First-principles data

Nb₂TiVSe₈ (space group C2/m) by MACE-MPA-0 (machine-learned potential) → average volume per atom 21.4 Å³ per atom